HSEsol run on InAsO3 [Pnma] finished: theoretical bandgap energy = 3.36 eV